According to DFT (r2SCAN), Ta2BS2 (space group #164) has a net magnetization of 0.0 μ_B/atom. At the DFT (r2SCAN) level, La2Au3Ga5 (space group P4mm) shows a formation energy from the elements of -0.7 eV/atom. At the r²SCAN+rVV10 level, MoIBr3 (space group #10) shows a theoretical VBM–CBM gap of 1.4 eV. At the DFT (r2SCAN) level, La2Co3O2Se4 (space group P-4m2) shows a formation energy from the elements of -1.7 eV/atom. At the HSEsol level, ordered BeSe0.5S0.5 (space group #122) shows a net magnetization of 0.0 μ_B/atom. At the DFT (r2SCAN) level, RbAgI2 (space group #63) shows a net magnetization of 0.0 μ_B/atom. At the DFT (r2SCAN) level, ordered Rb1.5Li0.5PdO2 (space group #10) shows a volume of 19 Å3/atom. According to DFT (r2SCAN), Na4Al3Ti3O12Cl (space group #1) has a formation energy from the elements of -2.9 eV/atom. At the DFT-PBEsol level, LuMn6Ge4Si2 (space group #191) shows a maximum atomic magnetic moment μ_max of 1.77 μB, a magnetization of 0.69 T, a magnitude of the spin polarisation of the Fermi-level density of states of 16 % and a ferromagnetic stabilization energy relative to the lowest competing magnetic order of 7 meV per magnetic atom. At the a learned potential (on structures that it relaxed and DFT didn't) level, PbW3O9 (space group #191) (ion: Pb, by: vacancy, directions: 1) shows a vacancy-mediated Pb migration barrier (MLIP) of 0.29 eV. According to r²SCAN+rVV10, cesium nitrate (space group #166) (no spin) has a mass density of 3.51 g cm⁻³ and an atomisation energy per atom of 3.92 eV/atom. In experiments on CsNO3 (P31), the density is 3.66 g/cm³ (298 K). At the DFT (r2SCAN) level, NbVC2 (space group #141) shows a shear modulus G of 201 GPa and an E of 489 GPa.